crystal & symmetry & system & method & remark & result \\
\hline
a-HfO2 (6.7 OH/nm²) & - & reaction Ru(EtCp)2 → Ru(EtCp)* + EtCp* (Ru(EtCp)2 = bis(ethylcyclopentadienyl)ruthenium), 1.19 nm² cell, gas at 10 Pa & transition-state theory on ωB97M-V//r2SCAN+rVV10 & r2SCAN+rVV10 missed its lab check on sticking probabilities; crowded by its periodic images; one patch of a glass that a learned potential made; the saddle may be that of another motion; with estimated vibrations & log10(k/s⁻¹) from the adsorbed state at 250 °C -18.7 \\
Hf0.5Zr0.5O2, tetragonal, S.G. P42/nmc, cation sites 12.5% Y and 6.25% W & - & stress-free, one quasi-random Hf13Zr13Y4W2O64 cell & HSE & not checked against measurements; the tetragonal cell is distorted, and is tetragonal only on average & orientationally averaged ε∞ 4.50 \\
monoclinic O2Zr & P2_1/c, #14 & C dopant on an O site next to a vacant O site, in its lowest form at each charge & r²SCAN & not checked against measurements & trap level Et − Ev (0/-1) 3.59 eV; d(ET − EV)/dp, 0/-1 level 7 meV/GPa; d(EC − ET)/dp, 0/-1 level -6 meV/GPa \\
Hf2Si (hafnium silicide) & I4/mcm, #140 & hafnium-on-silicon-site plus silicon monovacancy pair & RPBE & the same calculation in r2SCAN missed its lab check on diffusion in compounds & Em along c 2.31 eV; defect formation energy plus migration barrier along the c axis, stoichiometric crystal at 300 °C 7.62 eV; Em (∥ c) from the lowest metastable minimum on the path 1.59 eV \\
interstitial nitrogen at the Σ3 (112)[1-10] symmetric tilt grain boundary in RuAl with the CsCl structure & - & 1.15 solute atoms per nm² & r²SCAN & not checked against measurements & most-stable-site segregation energy, bulk RuAl same-site reference, negative when bound -1.01 eV \\
2H-MoS2 & - & C dopant on a S site, in the growth that favours it most, with chemical potentials relative to the elements of 0 eV for C and -1.3 eV for S & r2SCAN+rVV10 with HSE06 band edges & not checked against measurements & defect formation energy at the valence band maximum (q = 0) 2.59 eV; defect formation energy at the valence band maximum (q = -1) 3.30 eV; E_form (EF at midgap) 2.56 eV \\
reaction H2O + SiH2(OH)(SiH2SiH3) → SiH2(OH)2 + Si2H6 in aqueous solution & - & undissociated molecules at 1 mol/L in pure water, no explicit solvent & DLPNO-CCSD(T)/CBS//B3LYP-D4 plus ωB97M-V/SMD solvation & checked against only a few measurements & ΔG of reaction (25 °C) -110.0 kJ mol⁻¹ \\
diamond cubic Si & - & substitutional S next to F in an interstitial position, in its lowest form at each charge & DD-r2SCAN & - & lowest principal elastic dipole moment at charge 0 (positive sign: defect expands the lattice) -0.9 eV; middle principal value of the elastic dipole tensor Pij at q = 0 (positive = expands the crystal) 1.1 eV; largest eigenvalue of the defect force-dipole tensor at charge 0 (positive when the defect expands the lattice) 17.5 eV \\
amorphous InGaZnO4 & - & Zn atom (bonded to 4 O; 3.54 Å from the defect) at interstitial H (charge -1; as H on metal; nearest metals Zn at 1.6 Å, Ga at 1.7 Å, Zn at 3.0 Å, Zn at 3.2 Å and Ga at 3.3 Å) & r²SCAN & not checked against measurements; a learned potential made the glass; usually not the lowest form at this charge; without the cell's charged background, about 0.2 eV higher per unit of positive charge; with the core hole its sign may differ & initial-state ΔBE(Zn 1s) vs. the Zn mean in the defect-free film 0.04 eV; initial-state zinc 1s core-electron binding energy minus that of the same atom without the defect 0.03 eV \\
isolated neutral Pd–In atom pair & - & lowest electronic state found, relative to the separate atoms & scalar-relativistic PBE0 & not checked against measurements & V(r = 0.8 Å) 619.8 eV; V(r = 0.9 Å) 387.4 eV; V(r = 1 Å) 249.6 eV; V(r = 1.1 Å) 162.4 eV; V(r = 1.2 Å) 106.6 eV; V(r = 1.3 Å) 69.39 eV \\
interface model 2 of SiO2 on Si(001) & - & Si dangling bond (backed by three Si, a model of the Pb1 centre) near the interface, 1.1 Å into the Si from interface 2, total charge +1, reaction: Si-H + H in a bond of the channel → bare Si + H2 & HISS & one path at one site in one model; an end point may not be fully relaxed; the same calculation in HSE06 missed its lab check & initial-state energy EIS referenced to an isolated neutral DB, H2(g) and a hole at the silicon valence band edge -0.59 eV; transition-state energy ETS referenced to an isolated neutral DB, H2(g) and a hole at the silicon valence band edge 0.44 eV; energy of the final state with respect to the bare neutral dangling bond, a free H2 molecule and a hole at the silicon valence band maximum 0.00 eV \\
clean GaP(110) & - & reaction PH3(g) → PH2* + H* (dissociative adsorption; PH2 goes to the Ga atom and H to the P atom) at two bonded surface atoms (bare Ga and bare P), 1.25 nm² cell & rev-vdW-DF2//r2SCAN+rVV10 & not checked against measurements & reactant adsorption energy (negative if bound) -0.77 eV; reaction energy relative to the separated reactants -0.76 eV \\
Ir_2 on single-layer WS2 & - & lowest flat-lying form & r2SCAN+rVV10 & the flat form isn't level & shortest Ir-Ir distance in the cluster 2.47 Å; distance to the nearest surface S atom 2.14 Å; qB(cluster) 0.06 e; net spin magnetisation of the cluster by Hirshfeld partitioning 1.5 Bohr magnetons; adhesion energy relative to the free cluster frozen in its supported geometry (positive = bound) 2.89 eV \\
the gas-phase reaction SnMe3(OiPr) → SnHMe3 + Me2CO & - & - & ωB97M(2)//PBE0-D3(BJ) & not checked against measurements & Δ‡H at 298 K (one step) 199.2 kJ mol⁻¹ \\
gaseous InMe2(nBu) & - & name: butyldimethylindium & binary-encounter-Bethe (BEB) theory on Hartree-Fock orbitals with an ωB97M-V threshold & not checked against measurements & total electron-impact ionization cross section at 10 eV 0.324 Å²; total electron-impact ionization cross section at 12 eV 0.999 Å²; total electron-impact ionization cross section at 15 eV 2.80 Å²; total electron-impact ionization cross section at 20 eV 7.52 Å²; total electron-impact ionization cross section at 30 eV 14.2 Å²; total electron-impact ionization cross section at 50 eV 19.8 Å² \\
free-standing 2H-WSe2 monolayer with an adsorbed Ni atom & - & - & HSE & such values missed their lab check & trap level Et − Ev (+1/0) 0.66 eV; trap depth Ec − Et (+1/0) 1.42 eV; defect level ε(+1/0) with respect to the vacuum level -4.82 eV \\
amorphous WO3 slab with a surface OH density of 4.1 per nm², modeling the native oxide on tungsten & - & bis(dimethylamino)dimethylsilane adsorbed, 1.46 nm² cell & r2SCAN+rVV10 & one patch of a glass that a learned potential made & minimum N(molecule)–W(surface) distance 2.34 Å; max. Δd/d0 of the molecule's Si-N bonds on adsorption 5 %; Bader net charge of the adsorbate 0.31 e \\
wurtzite OZn & P6_3mc, #186 & Mg dopant on a Zn site next to H in an interstitial position, charge +1, atom: Mg with 4 O at 1.94 to 2.00 Å, part of the defect & r²SCAN & - & ground-state Bader charge of Mg 1.66 e \\
tetragonal rutile O2Sn & - & H dopant on an O site, charge +1, no free-carrier scattering, 1e20 defects/cm³ & PBEsol (partly with r2SCAN force constants) + T-matrix and Boltzmann transport & the same calculation in r2SCAN missed its lab check on dopants that give free carriers; rough, as a distortion around the defect is nearly unstable & average phonon-defect relaxation rate 1/τ at 1.5 THz, mass mismatch only 0.012 ns⁻¹; average phonon-defect relaxation rate 1/τ at 2 THz, mass mismatch only 0.036 ns⁻¹; average phonon-defect relaxation rate 1/τ at 3 THz, mass mismatch only 0.21 ns⁻¹; average phonon-defect relaxation rate 1/τ at 4 THz, mass mismatch only 0.86 ns⁻¹; average phonon-defect relaxation rate 1/τ at 6 THz, mass mismatch only 4.1 ns⁻¹; average phonon-defect relaxation rate 1/τ at 8 THz, mass mismatch only 20 ns⁻¹ \\
gas-phase dissociation HfCp2(NH2)2 → HfCp2(NH2) + NH2 & - & - & B2GP-PLYP-D3(BJ)//ωB97X-D3(BJ) & not checked against measurements & ΔE_diss(0 K) 3.75 eV \\
Pt & Fm-3m & Ag on Pt's site at the 1/2⟨110⟩ 60° dislocation, Burgers vector 1/2⟨110⟩, line along ⟨110⟩, glide plane (111), one defect per 8.3 Å of line & GGA-PBEsol & - & nearest-neighbor distance of Ag in the bulk 2.77 Å; Löwdin partial charge of Ag in bulk material 0.44 e \\
isolated neutral H–Ni atom pair & - & lowest electronic state found, positive if the Ni end is positive & scalar-relativistic r2SCAN & - & dipole moment with the atoms 0.05 Å apart 0.35 D; dipole moment with the atoms 0.07 Å apart 0.42 D; dipole moment with the atoms 0.1 Å apart 0.42 D; dipole moment with the atoms 0.125 Å apart 0.42 D; dipole moment with the atoms 0.15 Å apart 0.44 D; dipole moment with the atoms 0.2 Å apart 0.51 D \\
Mg adatom on freestanding h-BN (monolayer) with a four-atom pore, made by removing one N and its three neighbours, with all 6 rim atoms replaced by O & - & - & r2SCAN+rVV10 & this method missed its lab check; the saddle is unconfirmed & saddle-point energy for passing through, measured from the free-atom limit 0.71 eV; energy of the penetration transition state referenced to bulk Mg 2.52 eV; energy of the penetration transition state referenced to the adatom on the pristine sheet 0.85 eV \\
bare Cu(111) & - & tetrakis(tert-butoxo)hafnium adsorbed on a full inhibitor layer of aniline (bound by aniline → C6H6N* + ½ H2; 5.4 per nm²), 1.48 nm² cell & r2SCAN+rVV10 & - & shortest H(molecule)–H(inhibitor) distance 2.22 Å; height of the precursor Hf atom above the topmost heavy atom of the undisturbed layer 4.6 Å; Bader net charge of the adsorbate 0.00 e \\
C54 TiSi2 with Ru substituted on Ti sites at the (011) twin boundary & - & one solute atom per 1.13 nm², with a the shortest axis and c the longest & RPBE & not checked against measurements & solute-induced change in the work of separation per solute atom in the Rice-Wang model, lowest-energy site on either fracture surface (negative = embrittling) -0.78 eV \\
(Mg, Ta) co-doped anatase TiO2 (2 Mg_Ti + 4 Ta_Ti in 12 f.u.) & - & lowest arrangement found, stress-free, space group P-1 & r2SCAN+rVV10 & not checked against measurements & largest oxygen shift from the ideal position 0.12 Å \\
gas-phase reaction AlH → Al + H & - & - & CCSD(T)//PBE0-D3(BJ) & not checked against measurements & bond dissociation enthalpy (BDE) at 298 K 300.5 kJ mol⁻¹ \\
substrate-free Hf0.5Zr0.5O2 film with a thickness of 2 cation layers, cut parallel to the (010) plane of the polar Pca21 crystal & - & polar axis c, Hf and Zr in alternate planes, in-plane lattice relaxed, with areas as cut, bare & one-shot HSE06 on r2SCAN+rVV10 orbitals and geometries & not checked against measurements & bulk energy of the parent phase with respect to monoclinic P21/c bulk 66.1 meV per cation \\
aqueous reaction of HF2⁻ and NH4⁺ with Si(NH2)3-N(SiH3)2 (a model cluster for Si3N4) that breaks the Si–N bond & - & 3 further explicit waters, etchant at 1 mol/L, its parts already together, associative path & ωB97M-V/SMD//B3LYP-D4 & this method missed its lab check & free energy of adduct intermediate IM3 with respect to the isolated reactants at 25 °C -55.7 kJ mol⁻¹; ΔG(TS4) vs. separated reactants (Si-N breaks, H transfer, 25 °C) 27.0 kJ mol⁻¹; relative Gibbs energy of the post-reaction complex (25 °C, separated reactants as zero) -71.3 kJ mol⁻¹ \\
TiNiAs & Pnma & r2SCAN structure, axes b < a < c & LAK + Boltzmann transport with a constant mean free path & not checked against measurements & [ρ(B) − ρ(0)]/ρ(0) (orbital, B ⊥ J, mean of three axes, Bλ = 100 T nm) 2.4 %; [ρ(B) − ρ(0)]/ρ(0) (orbital, B ⊥ J, mean of three axes, Bλ = 1000 T nm) 51 %; longitudinal orbital MR ratio [ρ(B) − ρ(0)]/ρ(0) at Bℓ = 100 T nm, three-axis mean 1.6 %; longitudinal orbital MR ratio [ρ(B) − ρ(0)]/ρ(0) at Bℓ = 1000 T nm, three-axis mean 32 % \\
gaseous Sb(CF3)2 & - & name: bis(trifluoromethyl)antimony & binary-encounter-Bethe (BEB) theory on Hartree-Fock orbitals with an ωB97M-V threshold & not checked against measurements & maximum total EI cross section 11.6 Å²; electron energy at which the ionization cross section peaks 106 eV \\
isolated neutral S–Te atom pair & - & lowest electronic state found, head-on collision, by centre-of-mass energy & scalar-relativistic ωB97M-V & not checked against measurements & minimum approach distance at an energy of 1000 eV 0.580 Å \\